According to RPBE, near-interface oxygen vacancy in a-SiO₂/a-InGaZnO₄ (6.4 Å into the amorphous InGaZnO4 from interface 1, total charge 0, reaction: the O vacancy + H2 → 2 H on its cations) (remark: one path at one site in one model; may include a change elsewhere in the stack; not checked against measurements) has an E_TS relative to neutral site + H₂(g) of 1.90 eV and a final-state energy on the reaction path, measured from the unreacted neutral site and isolated H₂ of 0.95 eV.

According to HSE06, near-interface oxygen vacancy in a-HfO₂/a-InGaZn₄O₇ (2.9 Å into the amorphous InGaZn4O7 from interface 2, total charge 0, reaction: the O vacancy + H2 → 2 H on its cations) (remark: one path at one site in one model; not checked against measurements) has an E_TS relative to neutral site + H₂(g) of 1.18 eV and a final-state energy on the reaction path, measured from the unreacted neutral site and isolated H₂ of -0.35 eV.

At the HSE06 level, near-interface oxygen vacancy in a-HfO₂/a-InGaZnO₄ (0.5 Å into the amorphous InGaZnO4 from interface 2, total charge 0, reaction: the O vacancy + H2 → 2 H on its cations) (remark: one path at one site in one model; the H2 is bound to the site; not checked against measurements) shows an E_TS relative to neutral site + H₂(g) of 1.36 eV and a final-state energy on the reaction path, measured from the unreacted neutral site and isolated H₂ of 0.65 eV.

At the RPBE level, V_O near the orthorhombic HfO₂(100)/amorphous SiO₂ interface (0.7 Å into the orthorhombic HfO2 from interface 1, total charge 0, reaction: among the atoms of the O vacancy + H2, a step that breaks O-Si and forms Hf-O and Hf-H) (remark: one path at one site in one model; a more direct path may be much lower; a doubtful saddle; no saddle lies above both ends; not checked against measurements) shows an E_TS relative to neutral site + H₂(g) of 0.16 eV.

According to HISS, near-interface oxygen vacancy in a-Al₂O₃/a-InGaZnO₄ (0.6 Å into the amorphous Al2O3 from interface 1, total charge 0, reaction: the O vacancy + H2 → 2 H on its cations) (remark: one path at one site in one model; an end point may not be fully relaxed; may include a change elsewhere in the stack; its electrons have left the vacancy; not checked against measurements) has an E_TS relative to neutral site + H₂(g) of -0.01 eV and a final-state energy on the reaction path, measured from the unreacted neutral site and isolated H₂ of -0.89 eV.

At the RPBE level, an O vacancy near the interface of SiO₂ deposited on the polar faces of Al₀.₂₅Ga₀.₇₅N (1.0 Å into the amorphous SiO2 from interface 1, the metal face, (0001), of Al0.25Ga0.75N against SiO2, total charge 0, reaction: the O vacancy + H2 → 2 H on its cations) (remark: one path at one site in one model; not checked against measurements) shows an E_TS relative to neutral site + H₂(g) of 1.25 eV and a final-state energy on the reaction path, measured from the unreacted neutral site and isolated H₂ of 0.01 eV.

At the r²SCAN+rVV10 level, O-vacancy defect near the interface between Si₄O₅N₂ and Si(001) (4.7 Å into the amorphous Si4O5N2 from interface 1, total charge 0, reaction: among the atoms of Si-Si + H2, a step that breaks H-H and forms Si-H and Si-H) (remark: one path at one site in one model; a more direct path may be much lower; may include a change elsewhere in the stack; not checked against measurements) shows an E_TS relative to neutral site + H₂(g) of 1.20 eV.

According to HSE06, an ordinary near-interface As–As bond in Al₂O₃/In₀.₅Ga₀.₅As(001) (As-terminated substrate) (1.2 Å into the In0.5Ga0.5As from interface 1, the upper As-terminated (001) face of In0.5Ga0.5As against Al2O3, total charge 0, reaction: among the atoms of As-As + H2, a step that breaks As-As and H-H and forms As-H and As-H) (remark: one path at one site in one model; a more direct path may be much lower; not checked against measurements) has an E_TS relative to neutral site + H₂(g) of 1.29 eV.

According to r²SCAN, host Zn-O bond close to the interface of an amorphous Al₂O₃ film on amorphous In₃GaZn₂O₈ (0.6 Å into the amorphous In3GaZn2O8 from interface 2, total charge 0, reaction: Zn-O + H2 → Zn-H + H-O) (remark: one path at one site in one model; may include a change elsewhere in the stack; not checked against measurements) has an E_TS relative to neutral site + H₂(g) of 1.79 eV and a final-state energy on the reaction path, measured from the unreacted neutral site and isolated H₂ of 0.76 eV.

According to RPBE, host Zn-O bond close to the interface of an amorphous Al₂O₃ film on amorphous InGa₃Zn₂O₈ (0.5 Å into the amorphous InGa3Zn2O8 from interface 2, total charge 0, reaction: Zn-O + H2 → Zn-H + H-O) (remark: one path at one site in one model; the H2 is bound to the site; not checked against measurements) has an E_TS relative to neutral site + H₂(g) of 1.78 eV and a final-state energy on the reaction path, measured from the unreacted neutral site and isolated H₂ of 1.69 eV.

At the r²SCAN level, near-interface oxygen vacancy in a-HfO₂/a-In₂O₃ (6.5 Å into the amorphous In2O3 from interface 1, total charge 0, reaction: the O vacancy + H2 → 2 H on its cations) (remark: one path at one site in one model; more than one step, with one saddle converged; not checked against measurements) shows an E_TS relative to neutral site + H₂(g) of 1.18 eV.

At the r²SCAN+rVV10 level, near-interface oxygen vacancy in a-HfO₂/a-In₃GaZn₂O₈ (0.5 Å into the amorphous In3GaZn2O8 from interface 2, total charge 0, reaction: the O vacancy + H2 → 2 H on its cations) (remark: one path at one site in one model; may include a change elsewhere in the stack; a lower spin state wasn't relaxed; not checked against measurements) shows an E_TS relative to neutral site + H₂(g) of 1.52 eV.

At the r²SCAN+rVV10 level, a regular B-N bond near the interface of h-BN on monolayer WSe2 (1.9 Å into the h-BN from interface 1, total charge 0, reaction: among the atoms of B-N + H2, a step that breaks H-H and forms B-H and N-H) (remark: one path at one site in one model; a more direct path may be much lower; may include a change elsewhere in the stack; not checked against measurements) shows an E_TS relative to neutral site + H₂(g) of 3.12 eV.

At the r²SCAN level, a regular Si-O bond near the interface of SiO2 on Si0.5Ge0.5(001) strained to Si (0.6 Å into the Si0.5Ge0.5 from interface 1, total charge 0, reaction: Si-O + H2 → Si-H + H-O) (remark: one path at one site in one model; not checked against measurements) shows an E_TS relative to neutral site + H₂(g) of 2.56 eV and a final-state energy on the reaction path, measured from the unreacted neutral site and isolated H₂ of 1.89 eV.